First-principles data

| Compound | Theory | Remark | Result |
|---|---|---|---|
| 43.9Ta2O5·56.1MgO glass | r2SCAN+rVV10 | a learned potential made the glass | harmonic specific heat at 100 K 0.144 J/g·K; harmonic specific heat at 150 K 0.219 J/g·K; harmonic specific heat at 200 K 0.278 J/g·K; harmonic specific heat at 250 K 0.322 J/g·K; harmonic specific heat at 300 K 0.355 J/g·K; harmonic specific heat at 400 K 0.399 J/g·K |
| Ge28Te45Se10S17 glass | r2SCAN+rVV10 | a learned potential made the glass | harmonic specific heat at 100 K 0.192 J/g·K; harmonic specific heat at 150 K 0.226 J/g·K; harmonic specific heat at 200 K 0.243 J/g·K; harmonic specific heat at 250 K 0.253 J/g·K; harmonic specific heat at 300 K 0.259 J/g·K; harmonic specific heat at 400 K 0.265 J/g·K |
| Ge15P15Te35Se35 glass | r2SCAN+rVV10 | a learned potential made the glass | harmonic specific heat at 100 K 0.197 J/g·K; harmonic specific heat at 150 K 0.232 J/g·K; harmonic specific heat at 200 K 0.251 J/g·K; harmonic specific heat at 250 K 0.261 J/g·K; harmonic specific heat at 300 K 0.268 J/g·K; harmonic specific heat at 400 K 0.274 J/g·K |
| Si0.73Al0.27O0.369N0.997 glass | r2SCAN+rVV10 | a learned potential made the glass | harmonic specific heat at 500 K 0.970 J/g·K; harmonic specific heat at 600 K 1.04 J/g·K |
| 42.1In2O3·16.7Ga2O3·25.4ZnO·15.9SnO2 glass | r2SCAN+rVV10 | a learned potential made the glass | harmonic specific heat at 100 K 0.178 J/g·K; harmonic specific heat at 150 K 0.259 J/g·K; harmonic specific heat at 200 K 0.320 J/g·K; harmonic specific heat at 250 K 0.365 J/g·K; harmonic specific heat at 300 K 0.397 J/g·K; harmonic specific heat at 400 K 0.437 J/g·K |
| Si74H26 glass (density 2.272 g/cm³) | r2SCAN+rVV10 | a learned potential made the glass | harmonic specific heat at 100 K 0.308 J/g·K; harmonic specific heat at 150 K 0.477 J/g·K; harmonic specific heat at 200 K 0.619 J/g·K; harmonic specific heat at 250 K 0.727 J/g·K; harmonic specific heat at 300 K 0.806 J/g·K; harmonic specific heat at 400 K 0.908 J/g·K |
| amorphous Sb35Ge26Se39 | r2SCAN+rVV10 | a learned potential made the glass | harmonic specific heat at 100 K 0.199 J/g·K; harmonic specific heat at 150 K 0.232 J/g·K; harmonic specific heat at 200 K 0.247 J/g·K; harmonic specific heat at 250 K 0.255 J/g·K; harmonic specific heat at 300 K 0.259 J/g·K; harmonic specific heat at 400 K 0.264 J/g·K |
| 51.5In2O3·48.5SnO2 glass | r2SCAN+rVV10 | a learned potential made the glass | harmonic specific heat at 500 K 0.421 J/g·K; harmonic specific heat at 600 K 0.434 J/g·K |
| 75ZnO·25SiO2 glass | r2SCAN+rVV10 | a learned potential made the glass | harmonic specific heat at 500 K 0.644 J/g·K; harmonic specific heat at 600 K 0.669 J/g·K |
| 67TiO2·21SiO2·12HfO2 glass | r2SCAN+rVV10 | a learned potential made the glass | harmonic specific heat at 100 K 0.207 J/g·K; harmonic specific heat at 150 K 0.332 J/g·K; harmonic specific heat at 200 K 0.433 J/g·K; harmonic specific heat at 250 K 0.511 J/g·K; harmonic specific heat at 300 K 0.571 J/g·K; harmonic specific heat at 400 K 0.653 J/g·K |
| 23.9La2O3·21Ta2O5·29TiO2·26.1GeO2 glass | r2SCAN+rVV10 | a learned potential made the glass | harmonic specific heat at 500 K 0.433 J/g·K; harmonic specific heat at 600 K 0.448 J/g·K |
| 51.8In2O3·30Ga2O3·18.2ZnO glass | r2SCAN+rVV10 | a learned potential made the glass | harmonic specific heat at 500 K 0.467 J/g·K; harmonic specific heat at 600 K 0.481 J/g·K |